Simulation summary

formula	space group	case	method	remark	result
Ge(110) capped by a monolayer of F, one on each topmost Ge	-	etch step (*Ge)GeF3 + Br(g) → *Ge• + GeBrF3(g) (Br• breaking the last Ge-Ge back bond; once the site has reacted with 2 F2), surface area of 1.36 nm² per cell	HSE06-D3(BJ)//r²SCAN+rVV10	this method missed its lab check on barriers; semilocal DFT tends to lower or remove radicals' barriers	Ea from the adsorbed state 0.39 eV
adsorbate-free β-Si3N4(0001)	-	C atom (bonded to 3 H and N; C-N 1.50 Å) of intact adsorbed Sn(NMe2)4, coverage = 0.67/nm2	HSE06 ΔSCF on r²SCAN+rVV10 geometries	not checked against measurements; the surface is metastable, as it has a lower form	ΔBE(C 1s) relative to C bound to 3 H and N in TDMASn vapor -0.42 eV
the aqueous half-reaction [Ni(NH3)2(H2O)4]³⁺ + e⁻ ⇌ [Ni(NH3)2(H2O)4]²⁺	-	-	ωB97M-V/C-PCM//B3LYP-D4 with no outer waters and a literature proton hydration energy	the same calculation in ωB97M-V/SMD missed its lab check	standard reduction potential vs. SHE 3.50 V
non-crystalline Ga-Zn oxide of metal composition Ga:Zn = 1:5	-	Zn atom (bonded to 4 O at 1.90 to 2.14 Å), quenched structure 6, no defects	r²SCAN with semicore states	such values missed their lab check; a learned potential made the glass	⁶⁷Zn NQCC (C_Q) 25.4 MHz
IrSi (iridium monosilicide)	No. 62	vacancy-assisted tin migration, Si sublattice, paired with V_Si, lattice parameters b < a < c	optB86b-vdW on r²SCAN geometries	the same calculation in r2SCAN missed its lab check; an upper bound	activation energy for diffusion with a frozen-in vacancy concentration 1.05 eV
GaS monolayer, free-standing, with one top-side S point vacancy and one V atom	-	adsorbed from above, 63-atom sheet supercell	r²SCAN+rVV10	-	HOMO energy relative to the vacuum level on the atom's side -5.20 eV; LUMO energy referenced to vacuum at the atom-bearing face -4.25 eV
InMe3 adsorbed on AlN(0001), with three F for every four top Al atoms	-	coverage 1.00 per nm², reacted: split into InC2H6 (on Al and F) and CH3 (on Al), 1 In-C bond opened	r²SCAN+rVV10	not checked against measurements; the slab has an unscreened polarization field; other products may be lower	energy of reactive adsorption from the gas phase, negative for exothermic adsorption -3.45 eV
GaN (gallium nitride)	-	arsenic on the nitrogen site neighboring phosphorus on the nitrogen site (As_{N}–P_{N}), charge +1, spin 1/2, about C1 symmetry, nucleus: As with 4 Ga at 2.29 to 2.35 Å, part of the defect and with the most spin	PBEsol on HSE06 geometries	-	⁷⁵As nuclear quadrupole coupling constant 140 MHz; site spin magnetisation (Voronoi-cell integration) 0.258 electrons
AlN(000-1) covered with H	-	neutral Y atom on Al's site, 3/4-monolayer H on the top-layer atoms, 1.00 nm² in-plane cell	r²SCAN+rVV10	-	change in the cell's outward dipole (with Y in the second atomic layer, from the slab with Y in the sixth atomic layer) 0.00 e Å
the reaction RhCl(PF3)2* → Rh(PF3)2* + Cl* on Rh(211) precovered with 11.2 B per nm²	-	1.78 nm² cell	harmonic transition-state theory on RPBE//rev-vdW-DF2	the surface itself rearranges; a bond is so stretched that an adsorbate may be little more than its pieces; it may split as it lands; only an estimate, as no saddle converged; may be too fast, as any rise to the separated fragments isn't counted	log₁₀ of the forward rate constant kf (s⁻¹) at 200 °C 10.6; log₁₀ of the forward rate constant kf (s⁻¹) at 300 °C 11.0; log₁₀ of the forward rate constant kf (s⁻¹) at 400 °C 11.2
zinc-blende CdTe	F-43m	P on Te's site next to a vacancy of Te, charge +1	r²SCAN	-	Bader atomic charge at a single Cd site (distance to defect centre: 2.0 Å) 0.56 e; avg. Bader charge (2 Cd sites, 3.4 Å from defect center) 0.61 e; avg. Bader charge (2 Te sites, 4.0 Å from defect center) -0.58 e; avg. Bader charge (2 Cd sites, 4.2 Å from defect center) 0.56 e; Bader atomic charge at a single Cd site (distance to defect centre: 4.7 Å) 0.60 e; Bader atomic charge at a single Te site (distance to defect centre: 5.2 Å) -0.59 e
amorphous Ga-Zn oxide (Ga:Zn = 2:1)	-	O atom (bonded to 3 Ga and 1 Zn; 3.11 Å from the defect) at an O vacancy holding two H (charge +2; as one H on metal and a hydroxyl; the missing O was bonded to 2 Ga and 1 Zn; nearest metals Ga at 1.7 Å, Zn at 2.0 Å, Ga at 2.5 Å, Zn at 2.9 Å and Ga at 3.1 Å)	r²SCAN	such values missed their lab check; a learned potential made the glass; includes a lasting rearrangement of the glass	¹⁷O quadrupole coupling constant (C_Q) -1.75 MHz; quadrupolar asymmetry parameter ηQ 0.14
SiH2I2* → SiHI2* + H* on Cl-precovered, Si-terminated Mo3Si(110) (8.9 Cl/nm²)	-	in-plane cell area 1.35 nm²	rev-vdW-DF2	the barrier may be too high, as the path starts above the reactants' lowest state; the surface itself rearranges; the layer rearranges into a higher form than its reference, and a lower one may exist	dTS(Si-H), breaking bond 1.75 angstrom; absolute value of the transition-state imaginary frequency, frozen slab 18 1/cm; Q_ads^TS (Bader, net) -0.12 e; ΔE_ZPE‡ for the forward reaction -0.06 eV
orthorhombic Sb2Se3	Pnma	interstitial K, with the pure elements as reservoirs	HSE06	a lower state may be missing; not checked against measurements	energy of defect formation with the Fermi level at the gap centre -0.85 eV; preferred defect charge q with the electron chemical potential at mid-gap 1 e; defect formation energy of the +1 charge state for EF at the valence band edge -1.57 eV
interfacial Co at coincident Cu(111)/Mo(110)	-	1 solute per 1.11 nm², 10:8 surface unit cell match, twist angle 5.3°, Mo strain 0.3% and -1.7%	r²SCAN	this method missed its lab check; an idealized interface, with no sites tried inside the Mo; the conductor would break within itself first	Rice-Wang embrittlement energy per solute atom, signed negative for embrittlers and positive for cohesion enhancers, solute ending up on the Cu fracture surface 0.25 eV; areal change in interface separation energy caused by the solute, solute left on the Cu surface 0.04 J/m^2
individual tin atom adsorbed on TiN(111) with a full oxygen adlayer continuing the nitrogen sublattice	-	-	r²SCAN+rVV10	an idealized termination	shortest distance to an O atom at the transition state of the lowest-barrier hop 2.09 angstrom; height above the topmost atom of the clean surface at the saddle point of the lowest-barrier hop 1.68 angstrom; Bader charge at the transition state of the lowest-barrier hop 1.40 e; abs(ms) of the adatom from Hirshfeld partitioning, saddle point of the lowest-barrier hop 0.00 μB
a-InGaZnO (In:Ga:Zn = 1:3:2)	-	Ga atom (bonded to 4 O; 3.20 Å from the defect) (the higher in shift of 2 such) at an O vacancy holding one H (charge +1; as H on metal; the missing O was bonded to 3 Ga; nearest metals Ga at 1.8 Å, Ga at 1.8 Å, Ga at 3.3 Å, Ga at 3.4 Å and Ga at 3.4 Å)	r²SCAN	not checked against measurements; a learned potential made the glass; without the cell's charged background, about 0.2 eV higher per unit of positive charge; with the core hole its sign may differ	ΔEB(Ga 1s, initial state) with respect to the pristine-film Ga average 0.04 eV; Ga 1s BE shift (initial state only, same atom, defective minus pristine) -0.21 eV
MoF5(g) + 13/4 SiH3N(CH3)2(g) → MoSi2(s) + 5/4 SiF4(g) + 13/4 HN(CH3)2(g) + 13/4 H2(g)	-	-	ωB97M(2) with measured sublimation enthalpies and rev-vdW-DF2's formation energy of the solid	the same calculation in ωB97M-V missed its lab check	ΔH(298 K) of reaction -7.79 eV
amorphous-phase Ga2O3	-	reaction Ga-O + NH3 → Ga-NH2 + H-O of one molecule with one Ga-O bond, for one 1.88 Å Ga–O linkage taken as typical, its attacked Ga starting with 4 bonds to O and its outgoing O with 3 to Ga at 123° and 136° to the linkage, once the molecule has reacted	r²SCAN+rVV10	a learned potential made the glass; other bonds change too; the attacked bond doesn't fully break	leaving-group distance d(Ga–O_lg) at the attacked Ga 2.03 angstrom; separation between the Ga under attack and the incoming molecule's N 1.96 angstrom; distance of the transferred hydrogen atom from the molecule's nitrogen atom 4.02 angstrom; distance between the leaving O and the transferred H 0.97 angstrom
antiparallel bilayer of GaSe-type AlSe on SnS2 sliding from AbC AccA to AbC BaaB stacking	-	stacking notation starts at the bottom, capitals mark anions, common in-plane lattice imposed on the layers	LDA	not checked against measurements	lattice parameter 3.657 angstrom; change in the electrostatic potential jump, upper minus lower vacuum -87.7 mV; switchable 2D polarization (half the absolute change in out-of-plane dipole moment per unit area) 0.388 pC/m; E_barrier for interlayer sliding out of AbC AccA stacking 20.95 meV per unit cell; ΔE_slide/A out of AbC AccA stacking 1.808 meV/Å^2; E_barrier for interlayer sliding out of AbC BaaB stacking 10.41 meV per unit cell
Sn_Zn defect near the interface between amorphous Al2O3 and the amorphous InGaZn4O7 beneath it	-	1.4 Å into the amorphous InGaZn4O7 from interface 2, at a site bonded to 4 O, Fermi level at the VBM of amorphous InGaZn4O7, against grey Sn and hcp Zn	r²SCAN	one site in one model; not checked against measurements	ΔHf (q = +1) 0.23 eV; ΔHf (q = 0) 1.14 eV
V_N near the Al2O3/Al0.25Ga0.75N(0001) interface	-	3.5 Å into the Al0.25Ga0.75N from interface 2 (N-face (000-1) Al0.25Ga0.75N against Al2O3), site bonded to 4 Ga	TASK	one site in one model; not converged with the cell's size; the same calculation in HSE06 missed its lab check	trap energy ET − EV for the +3/+1 transition, with respect to the Al0.25Ga0.75N valence band 0.46 eV
initially bare (110)-oriented rutile SnO2 after replacement of 1.6 × 10¹⁴ O atoms/cm² with 2 Br per atom removed	-	reaction O(surface) + Br2(g) → 2 Br(surface) + 1/2 O2(g), surface area of 1.29 nm² per cell	RPBE//r²SCAN+rVV10	not checked against measurements; sensitive to the slab's thickness	cumulative average reaction energy up to this coverage, starting from zero -0.13 eV
gaseous SbH2	-	name: antimony dihydride	binary-encounter-Bethe (BEB) theory on G0W0 levels//ωB97X-D3(BJ)	not checked against measurements	total ionisation cross section σ_ion for 10 eV electrons 0.221 Å²; total ionisation cross section σ_ion for 12 eV electrons 0.845 Å²; total ionisation cross section σ_ion for 15 eV electrons 2.08 Å²; total ionisation cross section σ_ion for 20 eV electrons 3.66 Å²; total ionisation cross section σ_ion for 30 eV electrons 5.40 Å²; total ionisation cross section σ_ion for 50 eV electrons 6.12 Å²
In2O3(111) (bixbyite, hydroxylated, bridging OH: 3.4 nm⁻²)	-	C atom (in C4H12NSi; bonded to 3 H and C; one of 2 alike) of the adsorbed product of the step O-H* + SiH2(NEt2)2 → O-SiH2(NEt2)* + HNEt2, coverage = 0.56/nm2	r²SCAN+rVV10	the product may have lower forms	bond length d(C-H) 1.09 angstrom; length of the C–C bond 1.52 angstrom; vertical position with respect to the top non-H surface atom prior to adsorption 2.0 angstrom
the aqueous oxidation of the Si-Ge bond of SiH2(GeH3)-GeH3 (a cluster model of SiGe) by HO2⁻	-	2 further explicit waters, etchant at 1 mol/L, an alternative to the lowest path found, multistep oxidation	ωB97M-V/SMD//B3LYP-D4	this method missed its lab check; rough, as a constrained structure stands in for a saddle; ωB97M-V's barriers for Ge and SiGe are far above those from measured etch rates	ΔG‡(25 °C, largest rise from reactants or any earlier minimum) 64.7 kJ/mol
a-InGaZnO (In:Ga:Zn = 3:1:1)	-	O atom (bonded to 2 In and 1 Ga; 3.06 Å from the defect) at an O vacancy with one H 3.6 Å away (charge -1; as H on metal; the missing O was bonded to 3 In; the metals nearest to the vacant site are Ga at 1.7 Å, In at 1.7 Å, In at 2.3 Å, In at 3.1 Å and In at 3.1 Å)	r²SCAN	not checked against measurements; a learned potential made the glass; it may ionize in a larger cell; metals trap two of the electrons, and in HSE06 such forms are almost never as stable as charge +1; without the cell's charged background, about 0.2 eV higher per unit of positive charge; with the core hole its sign may differ	ΔEB(O 1s, initial state) with respect to the pristine-film O average 0.31 eV; O 1s BE shift (initial state only, same atom, defective minus pristine) -0.14 eV
reaction Rh(CH2CHCH2)(CO)2* → Rh(CO)2* + CH2CHCH2* on Si-terminated MnP-type RhSi(011) (axes b < a < c) precovered with 7.6 Cl per nm²	-	in-plane cell area 1.58 nm²	harmonic transition-state theory on r²SCAN+rVV10//rev-vdW-DF2	the same calculation in rev-vdW-DF2 missed its lab check on clean surfaces' barriers; the layer rearranges into a higher form than its reference, and a lower one may exist; the barrier may be too high, as the path starts above the reactants' lowest state; may be too fast, as any rise to the separated fragments isn't counted	log₁₀ of the forward rate constant kf (s⁻¹) at 200 °C 6.4; log₁₀ of the forward rate constant kf (s⁻¹) at 300 °C 7.7; log₁₀ of the forward rate constant kf (s⁻¹) at 400 °C 8.7
Ni(dmap)2 adsorbed on Ni/Si-terminated NiSi(111)	-	dmap: 1-dimethylamino-2-propoxide	RPBE//rev-vdW-DF2	the same calculation in rev-vdW-DF2 missed its lab check; some starts fell apart, so it may be short-lived	E_ads (negative if bound) -2.73 eV; formation energy with Ni(s), CH4(g), H2O(g), NH3(g) and H2(g) as reference species 9.85 eV
non-crystalline Ga-Zn oxide of metal composition Ga:Zn = 1:2	-	Zn atom (with a share of the trapped electrons; neighbours O at 1.96, 2.00 and 2.17 Å; nearest metal Ga at 2.47 Å; 1.97 Å from the defect) at an O vacancy (charge 0; the missing O was bonded to 1 Ga and 3 Zn; nearest metals Ga at 1.4 Å, Zn at 2.0 Å, Zn at 2.4 Å, Zn at 2.5 Å and Ga at 3.4 Å)	LAK ΔSCF on r²SCAN geometries	not checked against measurements; a learned potential made the glass; includes a lasting rearrangement of the glass	Zn 2p XPS binding energy shift vs. the mean over Zn atoms in the defect-free film -0.22 eV
single Nb adatom at a square-microfacet (A-type) step on the Os(0001) surface	-	-	transition-state theory on r²SCAN+rVV10	this method missed its lab check on barriers; the prefactor is assumed, and may be tenfold off	single-path rate of adatom descent at the step via atomic exchange at 25 °C 0.0010 s⁻¹; single-path rate of adatom descent at the step via atomic exchange at 100 °C 1.3 s⁻¹; single-path rate of adatom descent at the step via atomic exchange at 250 °C 4500 s⁻¹; single-path rate of adatom descent at the step via atomic exchange at 400 °C 410000 s⁻¹
t-ZrO2:La (P42/nmc) with 12.5% La on the cation sublattice and 3.12% charge-compensating V_O on the O sublattice	-	film constrained in plane to the (111) net of the polar phase, biaxially strained by +2%, own lowest-energy orientation, alloy modeled by one Zr28La4O62 SQS	r²SCAN+rVV10	this method missed its lab check; the tetragonal cell is distorted, and is tetragonal only on average	energy relative to the monoclinic film -54.8 meV per formula unit